| Formula | Symmetry | Case | Method | Remark | Result |
|---|---|---|---|---|---|
| orthorhombic MgCu | Cmcm | on the lattice of MgZn | r²SCAN | - | D(E) averaged from about 0.2 eV below to about 0.2 eV above E<sub>F</sub> 0.344 states/eV per atom; average Fermi velocity 9.566 10⁵ m/s; directionally averaged bare plasma frequency 7.565 eV; ρ<sub>0λ</sub> averaged over transport directions 9.371 10⁻¹⁶ Ω m² |
| In2SnGeTe4 | P2/m | - | HISS+SOC | - | calculated band gap 0.00 eV |
| monoclinic Sr<sub>4</sub>CdHgAs<sub>4</sub> | Cm | +1% biaxial strain in the (001) plane | PET-OMat-S (machine-learned potential) | - | strain energy E<sub>s</sub> 1.449 meV/atom; average in-plane normal stress (+ tensile, − compressive) 0.767 GPa |
| rhombohedral Na<sub>2</sub>HgSnCl<sub>6</sub> | R3 | - | r2SCANh | - | calculated band gap 2.51 eV |
| rhombohedral PbSc<sub>2</sub>GeO<sub>6</sub> | R3 | - | HISS | - | calculated minimum vertical band gap 4.153 eV; hole effective mass (harmonic mean over directions) 2.283 m_0 |
| Ag4SnSb | C2/m | - | r²SCAN | without LO-TO splitting | ω<sub>max</sub>(Γ) 167 cm⁻¹ |
| SrAgSn3 | I4mm | - | PET-OMat-S (machine-learned potential) | without LO-TO splitting | ω<sub>max</sub>(Γ) 164 cm⁻¹ |
| IrPtAl2 | Fm-3m | - | HISS | - | calculated band gap 0.00 eV |
| hexagonal Zr<sub>3</sub>AlC<sub>2</sub> | P6<sub>3</sub>/mmc | on the lattice of Ti3AlC2 | r²SCAN | - | mean nearest-neighbor separation 2.257 Å; mean distance between the Zr site and its first-shell neighbors 2.187 Å |
| hexagonal Zr<sub>2</sub>N<sub>2</sub>Te | P6<sub>3</sub>/mmc | - | HSE | - | formation enthalpy -1.58 eV atom⁻¹ |
| rhombohedral Na<sub>2</sub>MgC<sub>2</sub>O<sub>6</sub> | R-3m | - | WC | - | calculated minimum vertical band gap 3.562 eV |
| monoclinic YIn<sub>2</sub>GaN<sub>4</sub> | Pm | - | HSE | - | formation enthalpy -0.45 eV atom⁻¹ |